DFT results

Ga2AlN2Sb in P3m1
functional: r2SCAN+SOC
density of states within about 0.2 eV of the Fermi energy: 0.171 states/eV per atom

TaCu in Pm-3m
functional: PBEsol
density of states within about 0.2 eV of the Fermi energy: 0.470 states/eV per atom
Fermi-surface average of vF: 3.724 10⁵ m/s

SmRuGe in P4/nmm, on the lattice of SmFeGe
functional: PBEsol
density of states within about 0.2 eV of the Fermi energy: 3.616 states/eV per atom
spin polarization near EF: 86.73 %
largest atomic spin magnetic moment: 5.629 μ_B

B2 CuPd in Pm-3m, no. 221
functional: LDA
density of states within about 0.2 eV of the Fermi energy: 0.993 states/eV per atom
Fermi-surface average of vF: 3.042 10⁵ m/s

Nb5Te2 in I4/mmm, no. 139, ε_biax = -2% in the (001) plane
functional: vdW-DF-cx
density of states within about 0.2 eV of the Fermi energy: 0.853 states/eV per atom

Cu3CaO4 in Cmmm, no. 65, -1.5% strain applied along the [010] axis
functional: optB86b-vdW+SOC
density of states within about 0.2 eV of the Fermi energy: 0.338 states/eV per atom
largest atomic spin magnetic moment: 0.152 μ_B
magnitude of the largest atomic orbital magnetic moment: 0.029 μ_B

Sn2LuLa2 in Immm, no. 71, constrained to the La2ScSn2 lattice
functional: r2SCAN
density of states within about 0.2 eV of the Fermi energy: 0.802 states/eV per atom
GH: 39.09 GPa
VRH-averaged elastic modulus E: 97.79 GPa
Poisson's ratio (Voigt–Reuss–Hill average): 0.251
longitudinal wave velocity of the polycrystalline aggregate: 3.972 km s⁻¹
polycrystalline transverse sound velocity: 2.291 km s⁻¹

BiInHg2Sr in C2/m, no. 12, ε_biax = +1% in the (010) plane
functional: vdW-DF
remark: doubtful
density of states within about 0.2 eV of the Fermi energy: 0.238 states/eV per atom

Al3CoW2 in R-3m, no. 166, ε_biax = +3% in the (0001) plane
functional: LDA
density of states within about 0.2 eV of the Fermi energy: 0.318 states/eV per atom

InZn2Y2 in P4/mbm, no. 127
functional: HSEsol
remark: doubtful
density of states within about 0.2 eV of the Fermi energy: 0.491 states/eV per atom

AlAuSe2 in R3m, no. 160
functional: r2SCAN
density of states within about 0.2 eV of the Fermi energy: 0.137 states/eV per atom

Al2Pt2Lu in P4/nmm, no. 129, -2% strain applied along the [110] axis
functional: PBEsol
density of states within about 0.2 eV of the Fermi energy: 0.455 states/eV per atom
strain-induced change in total energy: 3.609 meV/atom
uniaxial stress (tension positive): -3.457 GPa

Bi2Cd in P-3m1, no. 164
functional: r2SCAN
density of states within about 0.2 eV of the Fermi energy: 0.452 states/eV per atom
Fermi-surface average of vF: 7.510 10⁵ m/s

chromous sulfide in P63/mmc, no. 194
functional: HSEsol
remark: not the ground state
density of states within about 0.2 eV of the Fermi energy: 0.263 states/eV per atom
spin polarization near EF: 98.62 %
largest atomic spin magnetic moment: 3.772 μ_B
expt.: CrS (monoclinic, C2/c): ordered moment 3.4 μB (for Cr, neutron diffraction)

GaAlNSb in P2/m
functional: r2SCAN
remark: doubtful
density of states within about 0.2 eV of the Fermi energy: 0.194 states/eV per atom

Pd4RuTa in F-43m, no. 216
functional: HISS
density of states within about 0.2 eV of the Fermi energy: 0.377 states/eV per atom
spin polarization near EF: -40.93 %
largest atomic spin magnetic moment: 2.291 μ_B

V5Nb in P-3m1, no. 164, -1% strain applied along the [0001] axis
functional: r2SCAN
density of states within about 0.2 eV of the Fermi energy: 1.512 states/eV per atom
strain-induced change in total energy: 0.221 meV/atom
uniaxial stress (tension positive): -0.916 GPa

Al5NiPtRu3 in P4mm, no. 99
functional: PBEsol
density of states within about 0.2 eV of the Fermi energy: 0.434 states/eV per atom

RuLaSi2 in Cmcm, no. 63
functional: rev-vdW-DF2
density of states within about 0.2 eV of the Fermi energy: 0.460 states/eV per atom

MoMn2N in R3m, no. 160
functional: PBEsol
density of states within about 0.2 eV of the Fermi energy: 1.031 states/eV per atom
Fermi-surface average of vF: 2.574 10⁵ m/s
spin polarization near EF: -7.67 %
largest atomic spin magnetic moment: 1.010 μ_B

Sr3Mg2Sb4 in C2/m
functional: vdW-DF3-opt1
density of states within about 0.2 eV of the Fermi energy: 0.167 states/eV per atom

NbAlCN in P-6m2, no. 187
functional: vdW-DF3-opt2
density of states within about 0.2 eV of the Fermi energy: 0.450 states/eV per atom

A15 IrTi3
functional: r2SCAN-L
remark: doubtful: the cells may differ in a second way, such as a distortion that only some of them made, so their differences needn't come from the stated change
density of states within about 0.2 eV of the Fermi energy: 1.369 states/eV per atom

CdZn2Pd3Y3 in Amm2, no. 38
functional: vdW-DF-C09
density of states within about 0.2 eV of the Fermi energy: 0.696 states/eV per atom

Y3Ge7 in Cmmm, no. 65, ε_biax = +3.6% in the (001) plane
functional: PBEsol
density of states within about 0.2 eV of the Fermi energy: 0.410 states/eV per atom
strain-induced change in total energy: 20.08 meV/atom
average of the two in-plane principal stresses (tension taken as positive): 4.149 GPa

V2HfC2 in R-3m, no. 166, -3% strain applied along the [11-20] axis
functional: PBEsol
density of states within about 0.2 eV of the Fermi energy: 0.379 states/eV per atom
strain-induced change in total energy: 12.43 meV/atom
uniaxial stress (tension positive): -12.05 GPa

Ir2RuZr in P4/mmm, no. 123
functional: SCAN
density of states within about 0.2 eV of the Fermi energy: 0.947 states/eV per atom
Fermi-surface average of vF: 4.608 10⁵ m/s

AlGaCuPt in F-43m, no. 216
functional: r2SCAN
density of states within about 0.2 eV of the Fermi energy: 0.209 states/eV per atom
Fermi-surface average of vF: 11.98 10⁵ m/s

Ti4MgSiC2 in P-6m2
functional: r2SCAN
density of states within about 0.2 eV of the Fermi energy: 0.468 states/eV per atom
GH: 79.89 GPa
VRH-averaged elastic modulus E: 198.5 GPa
C11: 276.4 GPa
C12: 73.76 GPa
C13: 52.65 GPa

Mo5Nb3 in P4/mmm, no. 123
functional: r2SCAN
density of states within about 0.2 eV of the Fermi energy: 0.475 states/eV per atom

CoRu6 in R-3m, no. 166, at 1.5 GPa
functional: LDA
density of states within about 0.2 eV of the Fermi energy: 1.492 states/eV per atom
largest atomic spin magnetic moment: 0.000 μ_B

Sn2LiLu in P4/nmm, no. 129
functional: WC
density of states within about 0.2 eV of the Fermi energy: 0.503 states/eV per atom